Simulation summary

Task: estimate the harmonic transition-state theory on RPBE//rev-vdW-DF2 result for the reaction SiHCl3* → SiHCl2* + Cl* on Si-terminated Mo3Si(110) precovered with 3.0 CO per nm² (1.35 nm² cell) (remark: DFT didn't follow the whole path).
Answer: 300 °C reverse rate constant per site at unit coverages, log10(k/s⁻¹) 4.2

Task: estimate the PBEsol on r2SCAN+rVV10 geometries result for a shorted capacitor of wurtzite Al0.86Sc0.14N (0001) between Ti(0001) electrodes (8 cation planes thick, ordered alloy with zigzag chains of the rarer cation, hcp Ti strained to fit the film, single domain) (remark: not checked against measurements; an interface reacted).
Answer: out-of-plane electric field Ez inside the film (negative if antiparallel to P) 5.7 MV/cm

Task: estimate the RPBE//rev-vdW-DF2 result for atomic H on acac-precovered Rh(211) (2.2 acac/nm²) (1.78 nm² cell, acac: acetylacetonate) (remark: the same calculation in rev-vdW-DF2 missed its lab check on clean surfaces).
Answer: energy of formation from H2(g) -0.25 eV

Task: estimate the PBEsol on r2SCAN geometries result for an extra Ge atom in porous organosilicate dielectric (SiCOH) with 2 CH3 : 3 Si (charge +1, Fermi level at the gap centre, ⟨lowest-energy site⟩ averaged over the simulation cells) (remark: not checked against measurements; the glass is a bond-switching model).
Answer: solution energy with respect to elemental bulk Ge 3.17 eV and solution energy with a gas-phase Ge atom as reference -0.98 eV

Task: estimate the r2SCAN result for P on the Ni site at the (111) twin boundary in MnP-type NiSi (solute at the Ni site with the most free volume, 1 atom per 1.14 nm²) (remark: not checked against measurements).
Answer: energy change on moving the solute from a substitutional site in bulk NiSi to the segregation site -1.47 eV

Task: estimate the HSE06 ΔSCF on r2SCAN+rVV10 geometries result for a surface Cu atom (bonded to O, and to Cl of the adsorbate; 0.8 Å below the adsorbate-free surface's top heavy atom; one of 2 alike) beside reacted Si2Cl6 (split into Cl4Si2 (on Cu and O) and 2 × Cl (on Cu)) on clean (111) surface of Cu2O (at a coverage of 0.81/nm²) (remark: its lab check passed, but had no case like this; another termination may be more stable; the surface is metastable, as it has a lower form; its calibration, in a metal, may not carry over; other products may be lower; less sure for a transition metal in a compound).
Answer: EB(Cu 2p3/2) (adsorbate-free surface E_vac = 0, calibrated to one experimental line) 937.50 eV

Q: What does LAK on r2SCAN geometries give for Fd-3m Si_(1−x)Pb_x with x = 0.781% (3.9×10²⁰ substitutional Pb atoms per cm³) (periodic dopants in charge state q = 0, undoped lattice parameters from r2SCAN, w/o SOC) (remark: not checked against measurements)?
A: The dopant scattering strength for electrons 0.04 eV from the band edge at scattering vector 0.58 Å⁻¹, as rms matrix element times cell volume is 30 eV Å³.

Task: estimate the PBEsol ΔSCF on r2SCAN+rVV10 geometries result for a C atom (bonded to 2 H and 2 C) of intact adsorbed EtCOOH on surface-hydroxylated m-ZrO2(-111) (4.5 OH_br/nm²) (at a coverage of 0.75/nm²) (remark: its lab check passed, but had no case like this; at best metastable, as a reacted form is lower; a bond of the surface opens).
Answer: EB(C 1s) (adsorbate-free surface E_vac = 0, calibrated to one experimental line) 290.21 eV

Task: estimate the r2SCAN ΔSCF on r2SCAN+rVV10 geometries result for a C atom (in a molecule with no bond to the surface; bonded to 3 H and N; one of 6 alike) of intact adsorbed HfCp(NMe2)3 on Si(100)-(2×1) slab with one OH at the same end of every dimer in a row and one H at the opposite end (at a coverage of 0.85/nm²) (remark: not checked against measurements; the surface is metastable, as it has a lower form).
Answer: C 1s CLS (reference: C bonded to 3 H and 1 N in CpHf(NMe2)3 gas) -0.35 eV, initial-state component of the C 1s chemical shift with respect to C with one N and 3 H neighbours in cyclopentadienyl tris(dimethylamino)hafnium vapour 0.70 eV and core-hole screening contribution to the C 1s BE shift (referenced to C with 3 H and one N as bonded neighbors in HfCp(NMe2)3 vapor) -1.05 eV

Q: What does rev-vdW-DF2 give for C2H4 on the Al-terminated (110) surface of D0₂₃ ZrAl3 (remark: this method missed its lab check)?
A: The adsorption energy, with more negative values meaning stronger binding is -1.03 eV and the reaction energy of formation from gaseous CH4 and gaseous H2 is 1.32 eV.

Task: estimate the r2SCAN result for an O atom (bonded to 1 Ga and 2 Zn; 3.01 Å from the defect) (the lower in coupling of 2 such) at an O vacancy holding one H (charge -1; as H on metal; the missing O was bonded to 1 Ga and 2 Zn; nearest metals Ga at 1.8 Å, Zn at 1.9 Å, Zn at 2.5 Å, Ga at 2.9 Å and Zn at 3.4 Å) in amorphous In-Ga-Zn oxide (In:Ga:Zn = 1:3:6) (remark: such values missed their lab check; a learned potential made the glass; it may ionize in a larger cell; metals trap two of the electrons, and in HSE06 such forms are almost never as stable as charge +1).
Answer: nuclear quadrupole coupling constant C_Q of ¹⁷O -3.84 MHz and electric-field-gradient (EFG) asymmetry η 0.64

Task: estimate the rev-vdW-DF2 result for SiHCl2 adsorbed on Si-terminated PtSi(011) (axes b < a < c) precovered with 4.4 PF3 per nm² (1.58 nm² surface supercell) (remark: the surface itself rearranges; the layer rearranges into a higher form than its reference, and a lower one may exist; an adsorbed state may be short-lived; the layer has a lower arrangement that the search missed; the search may have missed a lower arrangement of the layer).
Answer: shortest adsorbate-surface Si-Si bond length 2.35 Å, d_max(Cl-Si) within the adsorbate 2.08 Å and Si–H bond length in the adsorbate 1.48 Å

Task: estimate the HSE06 at r2SCAN's lattice result for Ca on Y's site next to N on O's site in cubic Y2O3 in Ia-3 (charge +2, C1 symmetry).
Answer: length of the defect's N-O bond 1.250 Å

Task: estimate the HSE06 result for Cu on Zn's site next to Mg on Zn's site in wurtzite ZnO in P63mc (charge 0, spin 1/2, about C1 symmetry, nucleus: O with 3 Zn at 1.96 to 1.97 Å and 1 Cu at 1.99 Å, 1.99 Å from the atom with the most spin).
Answer: isotropic hyperfine parameter a for ¹⁷O -6.58 MHz, ¹⁷O anisotropic hfi parameter (A∥ − a)/2 -5.53 MHz, ¹⁷O nuclear quadrupole coupling e²Qq/h -0.77 MHz, EFG asymmetry (Vxx − Vyy)/Vzz 0.67, ∫(ρ↑ − ρ↓) dV over the atom's Voronoi cell 0.027 electrons and s-orbital spin population in the atom's PAW sphere 0.001 electrons

Task: estimate the HSE06 result for Zn on Al's site next to Zn on Al's site in alpha-Al2O3 in R-3c (in its lowest form at each charge) (remark: not checked against measurements).
Answer: Ω_rel at q = 0 10.2 Å^3

Q: What does r2SCAN-D4/SMD//B3LYP-D4 give for Si–Si bond rupture on H₂O attack in aqueous medium (silicon represented by the cluster Si(SiH3)(OH)2–SiH3) (1 extra explicit H2O, pure water, associative mechanism) (remark: this method missed its lab check)?
A: The free energy of the pre-reaction complex with respect to the isolated reactants at 25 °C is 7.4 kJ/mol, the G(TS1) − ΣG(isolated reactants) at 25 °C (Si–O bond formation and 2 H transfers) is 99.2 kJ/mol, the Gibbs free energy change for forming the intermediate adduct from the separated reactants at 25 °C is 95.5 kJ/mol, the ΔG(separated reactants → TS2) at 25 °C (H transfer with Si–Si bond breaking) is 106.7 kJ/mol and the ΔG of the product complex vs. separated reactants (25 °C) is -93.7 kJ/mol.

Q: What does HSE06 on r2SCAN geometries give for an In atom (neighbours O at 2.05, 2.12 and 2.15 Å; nearest metal Zn at 3.04 Å; 3.51 Å from the defect) with the most spin in its sphere at an O vacancy holding one H (charge 0; as H on metal; the missing O was bonded to 1 Ga and 2 Zn; nearest metals Ga at 1.7 Å, Zn at 2.8 Å, Zn at 2.8 Å, In at 3.0 Å and In at 3.6 Å) in InGaZnO4 in a low-density amorphous state at 4.75 g/cm³ (remark: not checked against measurements; a learned potential made the glass; this method's Ga and In couplings were 30 to 70% too small in two measured radicals; the isotropic part lacks core polarization; this form is never the stable one in HSE06)?
A: The ¹¹⁵In Fermi contact hyperfine coupling is 7035 MHz, the ¹¹⁵In hyperfine coupling tensor principal component (smallest in magnitude) is 6920 MHz, the ¹¹⁵In A-tensor principal value (middle by absolute value) is 6925 MHz and the principal hyperfine parameter Aii of ¹¹⁵In (largest in magnitude) is 7261 MHz.

Task: estimate the r2SCAN result for interstitial H in a stack of amorphous Al2O3 between TiN(001) electrodes with 5.2 more O per nm² (4.4 Å from the electrode's outer plane at interface 1, in the amorphous Al2O3, 8.6×10¹³ per cm²) (remark: one site in one model; includes another atom's leaving its site).
Answer: ΔN_Bader of the electrode due to the defect (positive for electrons gained) 0.49, net Bader charge of the H atom 0.60 e and minimum bond length at the H atom (H–O bond) 0.960 Å

Task: estimate the r2SCAN+rVV10 result for a freestanding ZrO2 membrane with (-111) faces and 6 cation layers, derived from the monoclinic P21/c polymorph (with 2 H2O taken up on each face, doped with 1 Ge for Zr per 44 Å² cell, dopants in the middle layers) (remark: not checked against measurements; sensitive to the arrangement of H).
Answer: abs. change in face-to-face E_vac offset (doped vs. undoped) 0.00 eV

Task: estimate the HSE06 on r2SCAN+rVV10 geometries result for layered hexagonal (held flat) GaN with Li on 12.5% of the cation sites and Hf on 25% of the cation sites (stress-free, one quasi-random Ga30Hf12Li6N48 cell) (remark: not checked against measurements).
Answer: relative energy (wurtzite phase = 0) 147.5 meV per formula unit

Q: What does optB88-vdW//rev-vdW-DF2 give for Al(CH3)3 adsorbed on the Al-terminated Al3Ti(110) surface pre-covered by 8.6 Br nm⁻² (1.4 nm² surface supercell) (remark: the same calculation in rev-vdW-DF2 missed its lab check on clean surfaces; the surface itself rearranges; the layer rearranges into a lower form than its reference; an adsorbed state may be short-lived; it may split as it lands; the layer has a lower arrangement that the search missed; may include a further rebuilding of the surface; it binds differently on the clean surface)?
A: The shift in adsorption energy vs. the clean surface (positive if weaker) is 0.27 eV.

Task: estimate the harmonic transition-state theory on r2SCAN+rVV10//rev-vdW-DF2 result for the reaction BBr* → B* + Br* on Mo(111) (remark: the same calculation in rev-vdW-DF2 missed its lab check on barriers; no saddle, as the path falls straight to the products; a reactant or product has no intact minimum).
Answer: 300 °C reverse rate constant per site at unit coverages, log10(k/s⁻¹) -38.3

Q: What does r2SCAN give for an O atom (bonded to 3 Ga; 3.04 Å from the defect) at an O vacancy (charge 0; the missing O was bonded to 1 In and 3 Ga; nearest metals Ga at 1.6 Å, Ga at 1.7 Å, Ga at 2.3 Å, In at 2.7 Å and Ga at 3.2 Å) in amorphous In-Ga oxide (In:Ga = 1:2) (remark: such values missed their lab check; a learned potential made the glass)?
A: The nuclear quadrupole coupling constant C_Q of ¹⁷O is 5.59 MHz and the electric-field-gradient (EFG) asymmetry η is 0.33.

Task: estimate the HSE06 result for oxygen interstitial close to the amorphous Al2O3/amorphous InGa3Zn2O8 interface (2.2 Å into the amorphous InGa3Zn2O8 layer from interface #1, charge-+2 geometry bonded to 1 Al + 1 In + 1 Zn, charge--2 geometry bonded to 2 Al + 1 Ga + 1 Zn) (remark: one site in one model; includes a wider rearrangement of the stack; the defect moves or rebonds away from this site; not converged with the cell's size; its depth differs with its charge; this method missed its lab check).
Answer: effective correlation energy U for defect charge q = 0 1.79 eV and effective correlation energy U for defect charge q = -1 -2.10 eV

Task: estimate the HSE06-D3(BJ) on r2SCAN+rVV10 geometries result for the AbC AbC-stacked PtSSe/SnS2 heterobilayer with PtSSe on top, ordered Se-Pt-S from the bottom (bottom-up stacking notation, uppercase anions, strained into a commensurate 1×1 cell) (remark: not checked against measurements).
Answer: electrostatic potential jump from the vacuum below to the vacuum above -850.8 mV

Q: What does r2SCAN give for the (111) surface plane of hafnium nitride (HfN) in Fm-3m (15.7 Å slab, relaxed (1×1) cell, cleaved between planes 1.31 Å apart, N- and Hf-terminated faces, topmost Hf atom of the Hf-terminated face) (remark: r2SCAN probably overstates the clean faces' magnetism)?
A: The vertical shift from the bulk lattice site (positive towards the vacuum) is 0.00 Å, the displacement parallel to the surface from the ideal bulk site is 0.00 Å, the q_Bader is 0.93 e, the minimum Hf-N distance is 2.267 Å and the on-site magnetic moment m is 0.31 μB.

Q: What does transition-state theory on r2SCAN+rVV10 give for the etch step (*NH)2(*O)SiF + HF(g) → (*NH)2SiF2 + *OH (HF breaking the Si-O back bond, with a neighbouring group of the surface as the proton's relay) on non-crystalline Si2N2O with functional groups at areal densities of 1.7 nm⁻² (NH2), 3.4 nm⁻² (OH) and 3.4 nm⁻² (NH) (1.18 nm² cell, at the silicon atom that initially has bonds of 1.59 Å to fluorine, 1.64 Å to oxygen and 1.69 and 1.71 Å to nitrogen and loses the 1.64 Å bond) (remark: this method missed its lab check on barriers; its edge-sharing tetrahedra may be unusually reactive; one patch of a glass that a learned potential made; one site of one small amorphous model; the surface is metastable, as it has a lower form)?
A: The log₁₀[r(1 Torr, 250 °C)/s⁻¹] for reaction from the gas phase (r per free site) is -3.9, the log₁₀[r(1 Torr, 600 °C)/s⁻¹] for reaction from the gas phase (r per free site) is -1.0, the common logarithm of the rate coefficient in s⁻¹ for crossing the barrier from the adsorbed state at 25 °C is -15.4, the common logarithm of the rate coefficient in s⁻¹ for crossing the barrier from the adsorbed state at 250 °C is -2.9 and the common logarithm of the rate coefficient in s⁻¹ for crossing the barrier from the adsorbed state at 600 °C is 3.7.

Q: What does optB86b-vdW on r2SCAN geometries give for Cd_Ru in TiRu in Pm-3m (rich limits from the elemental reference phases or the onset of spontaneous vacancy formation, neglecting secondary compound phases) (remark: not checked against measurements)?
A: The solution energy of Cd under Ru-rich conditions, relative to bulk Cd is 2.49 eV and the solution energy of Cd under Ti-rich conditions, relative to bulk Cd is 0.96 eV.

Task: estimate the LDA result for Mg/Zr co-substituted wurtzite-type AlN with cation fractions x_Mg = 12.5% and x_Zr = 12.5% and the dopants segregated into completely filled [0001] columns (no applied stress, Al36Mg6Zr6N48 supercell, polarity inversion in 48 f.u. via the lowest-energy unconstrained route found) (remark: not checked against measurements).
Answer: polarisation switching barrier 71.0 meV per formula unit

Task: estimate the PBEsol + non-self-consistent spin-orbit coupling on rescaled r2SCAN geometries result for a freestanding 3.11 nm (111) film of iridium (Ir) in Fm-3m (slab of 14 atomic layers, ordered N adlayer (7.8 atoms/nm²) on the top surface, 300 K, transport along [1-21]) (remark: not checked against measurements).
Answer: G_ball/W (ΔEF = -0.2 eV) 56.1 G₀/nm, G_ball/W (ΔEF = -0.1 eV) 56.9 G₀/nm, G_ball/W (ΔEF = +0.1 eV) 55.5 G₀/nm and G_ball/W (ΔEF = +0.2 eV) 54.4 G₀/nm

Task: estimate the r2SCAN molecular dynamics result for the recoil ejection of S from the surface of (111) surface of copper, initially bare, with 13.7 sulfur atoms added per square nanometer (single recoil event of 7.492 eV, outermost S knocked outward at 0° to the surface normal, 4 S-Cu bonds to the substrate, 0.66 nm² supercell at 0 K).
Answer: maximum restoring force on the S atom 4.16 eV/Å, upward displacement of the S atom at maximum force 1.07 Å, off-normal flight angle at the point of S escape 10 degrees, surface-parallel component of the S kinetic energy at escape 0.01 eV, slab KE as S clears the surface 1.00 eV and Δr_max of the slab atoms as the ejected S comes clear 0.94 Å

Task: estimate the rev-vdW-DF2//r2SCAN+rVV10 result for the removal of one surface atom as In(g) on O-covered InP(110) at a coverage of 24.5 O atoms/nm², starting from the clean surface (surface unit cell of 1.47 nm²) (remark: not checked against measurements; a rebuilt layer, which a real surface needn't reach; an upper bound).
Answer: ΔE_removal at the most favorable site found, with any ligands drawn from the surface 5.22 eV